Calculated properties

F-43m InP(110) on Fd-3m Ge(110), fit 3 / r2SCAN+rVV10 with HSE06 band edges / VBM of InP relative to Ge -0.962 eV / CBM of InP relative to Ge -0.251 eV; vs expt.: the interface of Ge with InP: valence band offset 0.64 eV (Ge's edge is the higher, Ge overlayer on f substrate, photoemission), conduction band offset 0.04 eV (Ge's edge is the higher, (110) face, amorphous Ge on InP(110), photoemission)
GeSe(100) with a BaSi2O5(100) overlayer / r2SCAN+rVV10 with HSE06 band edges / VBM of BaSi2O5 relative to GeSe -1.96 eV / CBM of BaSi2O5 relative to GeSe 3.39 eV
GaAs/In0.25Al0.25Ga0.5As, (001) orientation, at the in-plane lattice constant of GaAs / HSE06 + spin-orbit coupling / CBM of In0.25Al0.25Ga0.5As relative to GaAs 0.0392 eV / VBM of GaAs relative to In0.25Al0.25Ga0.5As 0.0385 eV / calculated bandgap of GaAs 1.30 eV / calculated bandgap of In0.25Al0.25Ga0.5As 1.38 eV
TiO2(112) (I41/amd)/KH(110) junction / r2SCAN+rVV10 / work of interfacial separation 0.626 J/m² / minimum distance across the interface d_min 1.80 Å / interface dipole potential 2.16 eV
ScPt3(100)/PbTi3O7(001) junction, lattice match 2 / r2SCAN+rVV10 / minimum distance across the interface d_min 1.98 Å / interface dipole potential 0.956 eV
α-W(110)/ScS(100) junction / r2SCAN+rVV10 / work of interfacial separation 2.26 J/m² / minimum distance across the interface d_min 2.54 Å / junction contact potential 2.35 eV
Mo3B2(100)/BaSe3(100) junction / r2SCAN+rVV10 (remark: this method failed a lab check: work of separation) / work of interfacial separation 2.97 J/m²
Si(110) with a Ca3BiN(110) overlayer / r2SCAN+rVV10 with HSE06 band edges / VBM of Ca3BiN relative to Si 0.560 eV / CBM of Ca3BiN relative to Si 0.153 eV
AlN/Al0.5Ga0.5N on AlN(10−10) / HSE06 + spin-orbit coupling (remark: this method failed a lab check: barrier for holes) / VBM of AlN relative to Al0.5Ga0.5N -0.458 eV
P6/mmm YSi2(11-20) on Im-3m K(110), fit 3 / r2SCAN+rVV10 / work of interfacial separation 0.685 J/m² / minimum distance across the interface d_min 3.25 Å / junction contact potential 1.29 eV
I4/mcm TiSb2(110) on I4/mmm NbGa3(112) / r2SCAN+rVV10 / work of interfacial separation 2.20 J/m² / minimum distance across the interface d_min 2.71 Å / junction contact potential 0.275 eV
monolayer WSe2 on ZrN(100) / r2SCAN+rVV10 with HSE06 band edges (remark: this method failed a lab check: a barrier's change between two contacts, against spectra) / n-SBH 0.238 eV / p-SBH 1.51 eV
LaOBr on PtSTe / r2SCAN+rVV10 with HSE06 band edges (remark: this method failed a lab check: barrier for holes) / VBM of PtSTe relative to LaOBr 2.99 eV
TlInS2(10-12)/SrTiO3(100) junction, lattice match 3 / r2SCAN+rVV10 / work of interfacial separation 0.728 J/m² / minimum distance across the interface d_min 2.61 Å / interface dipole potential 0.0983 eV
SrO(100)/AlP(100) junction / r2SCAN+rVV10 / work of interfacial separation 1.38 J/m² / minimum distance across the interface d_min 1.78 Å / interface dipole potential -3.65 eV
Ca(110)/BaSiN2(010) junction / r2SCAN+rVV10 (remark: this method failed a lab check: work of separation) / work of interfacial separation 0.674 J/m²